An O atom (bonded to 2 In and 1 Ga at 1.81 to 2.14 Å) in amorphous mixed oxide of indium, gallium and zinc in the atomic proportions 3:1:1 (melt-quench model no. 2, without defects) was studied in r²SCAN with semicore states (remark: such values missed their lab check; a learned potential made the glass), where its ¹⁷O quadrupole coupling constant (C_Q) equals 3.37 MHz.

Within r²SCAN with semicore states, an O atom (bonded to 1 In, 1 Ga and 1 Zn at 1.82 to 2.19 Å) in low-density a-InGaZnO4 (ρ = 4.75 g/cm³) (melt-quench model no. 1, without defects) (remark: such values missed their lab check; a learned potential made the glass) is found to have a ¹⁷O quadrupole coupling constant (C_Q) of 5.23 MHz.

Within HSE06 on r²SCAN geometries, an O atom (bonded to 4 In at 2.08 to 2.46 Å) in amorphous InGaO_x (In/Ga = 2/1) (melt-quench model no. 2, without defects) (remark: such values missed their lab check; a learned potential made the glass) is found to have a ¹⁷O quadrupole coupling constant (C_Q) of 3.33 MHz.

An O atom (bonded to 2 In, 1 Ga and 1 Zn; to 2 In and 2 Zn without the defect; 3.59 Å from the defect) at interstitial H (charge +1; as a hydroxyl; nearest metals Ga at 2.3 Å, Zn at 2.4 Å, Ga at 2.5 Å, Ga at 2.9 Å and In at 3.3 Å) in amorphous mixed oxide of indium, gallium and zinc in the atomic proportions 2:1:2 was studied in HSE06 on r²SCAN geometries (remark: such values missed their lab check; a learned potential made the glass; includes a lasting rearrangement of the glass), where its ¹⁷O quadrupole coupling constant (C_Q) equals 3.75 MHz.

Within r²SCAN, an O atom (bonded to 1 Ga and 3 Zn at 1.83 to 2.19 Å) in amorphous In-Ga-Zn oxide (In:Ga:Zn = 4:1:1) (defect-free, quenched sample 1) (remark: such values missed their lab check; a learned potential made the glass) is found to have a ¹⁷O quadrupole coupling constant (C_Q) of -1.36 MHz and an electric field gradient asymmetry parameter of 0.43.

Within LAK on r²SCAN geometries, an O atom (bonded to 1 Ga and 2 Zn; 3.13 Å from the defect) at interstitial H (charge -1; as a hydroxyl; nearest metals Zn at 2.6 Å, Zn at 2.6 Å, Ga at 2.6 Å, Ga at 2.6 Å and In at 2.9 Å) in amorphous In-Ga-Zn oxide (In:Ga:Zn = 1:1:2) (remark: such values missed their lab check; a learned potential made the glass; metals trap two of the electrons, and in HSE06 such forms are almost never as stable as charge +1; includes a lasting rearrangement of the glass) is found to have a ¹⁷O quadrupole coupling constant (C_Q) of 4.58 MHz.

Within HSE06 on r²SCAN geometries, an O atom (bonded to 4 In at 2.21 to 2.30 Å) in amorphous mixed oxide of indium, gallium and zinc in the atomic proportions 10:1:1 (melt-quench model no. 4, without defects) (remark: such values missed their lab check; a learned potential made the glass; the sign means little, as η is near 1) is found to have a ¹⁷O quadrupole coupling constant (C_Q) of 1.49 MHz.

Within HSE06 on r²SCAN geometries, an O atom (bonded to 2 Ga and 1 Zn; to 3 Ga and 1 Zn without the defect; 3.03 Å from the defect) at an O vacancy holding one H (charge -1; as H on metal; the missing O was bonded to 2 In, 1 Ga and 1 Zn; nearest metals In at 2.0 Å, In at 2.2 Å, Ga at 2.2 Å, Zn at 2.3 Å and Ga at 3.5 Å) in amorphous mixed oxide of indium, gallium and zinc in the atomic proportions 1:3:2 (remark: such values missed their lab check; a learned potential made the glass; metals trap two of the electrons, and in HSE06 such forms are almost never as stable as charge +1) is found to have a ¹⁷O quadrupole coupling constant (C_Q) of -4.34 MHz.

An O atom (bonded to 2 In and 1 Ga; to 3 In and 1 Ga without the defect; 1.73 Å from the defect) at interstitial H (charge +1; as a hydroxyl; nearest metals Zn at 2.5 Å, In at 2.6 Å, In at 2.7 Å, In at 3.1 Å and Ga at 3.2 Å) in amorphous mixed oxide of indium, gallium and zinc in the atomic proportions 5:1:6 was studied in r²SCAN (remark: such values missed their lab check; a learned potential made the glass), where its ¹⁷O quadrupole coupling constant (C_Q) equals 2.06 MHz and its electric field gradient asymmetry parameter equals 0.81.

An O atom (bonded to 3 Ga at 1.84 to 1.92 Å) in amorphous mixed oxide of indium, gallium and zinc in the atomic proportions 1:2:1 (melt-quench model no. 2, without defects) was studied in r²SCAN with semicore states (remark: such values missed their lab check; a learned potential made the glass), where its ¹⁷O quadrupole coupling constant (C_Q) equals 4.30 MHz.

Within LAK on r²SCAN geometries, an O atom (bonded to 1 In, 1 Ga and 1 Zn; 2.69 Å from the defect) at interstitial H (charge +1; as a hydroxyl; nearest metals Zn at 2.4 Å, In at 2.6 Å, Zn at 2.6 Å, Ga at 2.7 Å and In at 2.8 Å) in amorphous mixed oxide of indium, gallium and zinc in the atomic proportions 2:1:1 (remark: such values missed their lab check; a learned potential made the glass; includes a lasting rearrangement of the glass) is found to have a ¹⁷O quadrupole coupling constant (C_Q) of 5.13 MHz.

An O atom (bonded to 1 Ga and 3 Zn at 1.92 to 2.04 Å) in amorphous mixed oxide of indium, gallium and zinc in the atomic proportions 1:3:6 (melt-quench model no. 1, without defects) was studied in LAK on r²SCAN geometries (remark: such values missed their lab check; a learned potential made the glass), where its ¹⁷O quadrupole coupling constant (C_Q) equals -2.54 MHz.

Within HSE06 on r²SCAN geometries, an O atom (bonded to 2 In and 1 Ga; 1.82 Å from the defect) at interstitial H (charge +1; as a hydroxyl; nearest metals In at 2.4 Å, In at 2.6 Å, Ga at 2.7 Å, In at 3.1 Å and In at 3.3 Å) in amorphous In-Ga-Zn oxide (In:Ga:Zn = 2:2:1) (remark: such values missed their lab check; a learned potential made the glass; includes a lasting rearrangement of the glass) is found to have a ¹⁷O quadrupole coupling constant (C_Q) of 5.12 MHz.

An O atom (bonded to 4 Ga at 1.90 to 2.11 Å) in amorphous Ga2O3 (defect-free, quenched sample 1) was studied in r²SCAN with semicore states (remark: such values missed their lab check; a learned potential made the glass), where its ¹⁷O quadrupole coupling constant (C_Q) equals 1.83 MHz.

Within r²SCAN, an O atom (bonded to 1 Ga and 3 Zn; to 1 Ga and 2 Zn without the defect; 3.40 Å from the defect) at interstitial H (charge -1; as a hydroxyl; nearest metals Zn at 2.5 Å, Ga at 2.6 Å, Zn at 2.6 Å, Zn at 2.6 Å and Zn at 2.6 Å) in amorphous Ga-Zn oxide (Ga:Zn = 1:1) (remark: such values missed their lab check; a learned potential made the glass; it may ionize in a larger cell; metals trap two of the electrons, and in HSE06 such forms are almost never as stable as charge +1; includes a lasting rearrangement of the glass) is found to have a ¹⁷O quadrupole coupling constant (C_Q) of 4.37 MHz and an electric field gradient asymmetry parameter of 0.10.

Within LAK on r²SCAN geometries, an O atom (bonded to 4 Zn; 3.45 Å from the defect) at interstitial H (charge -1; as a hydroxyl; nearest metals Zn at 2.5 Å, Zn at 2.6 Å, Zn at 2.7 Å, Zn at 3.0 Å and Zn at 3.0 Å) in amorphous GaZnO_x (Ga/Zn = 1/5) (remark: such values missed their lab check; a learned potential made the glass; it may ionize in a larger cell; metals trap two of the electrons, and in HSE06 such forms are almost never as stable as charge +1) is found to have a ¹⁷O quadrupole coupling constant (C_Q) of 1.97 MHz.

An O atom (bonded to 3 In at 2.07 to 2.14 Å) in amorphous mixed oxide of indium, gallium and zinc in the atomic proportions 3:1:2 (melt-quench model no. 4, without defects) was studied in r²SCAN (remark: such values missed their lab check; a learned potential made the glass), where its ¹⁷O quadrupole coupling constant (C_Q) equals 2.65 MHz and its electric field gradient asymmetry parameter equals 0.82.

An O atom (bonded to 1 In, 1 Ga and 2 Zn; 2.85 Å from the defect) (the higher in coupling of 2 such) at an O vacancy (charge 0; the missing O was bonded to 1 Ga and 2 Zn; nearest metals Ga at 1.5 Å, Zn at 1.7 Å, Zn at 1.7 Å, Zn at 3.4 Å and Zn at 3.4 Å) in amorphous In-Ga-Zn oxide (In:Ga:Zn = 1:1:4) was studied in r²SCAN (remark: such values missed their lab check; a learned potential made the glass), where its ¹⁷O quadrupole coupling constant (C_Q) equals 3.13 MHz and its electric field gradient asymmetry parameter equals 0.47.

Within r²SCAN, an O atom (bonded to 2 In and 2 Zn; 3.22 Å from the defect) at an O vacancy holding one H (charge -1; as H on metal; the missing O was bonded to 1 Ga and 2 Zn; nearest metals Zn at 2.0 Å, Zn at 2.0 Å, Ga at 2.1 Å, In at 2.6 Å and Ga at 3.3 Å) in amorphous mixed oxide of indium, gallium and zinc in the atomic proportions 5:1:3 (remark: such values missed their lab check; a learned potential made the glass; metals trap two of the electrons, and in HSE06 such forms are almost never as stable as charge +1; the sign means little, as η is near 1) is found to have a ¹⁷O quadrupole coupling constant (C_Q) of -1.97 MHz and an electric field gradient asymmetry parameter of 0.91.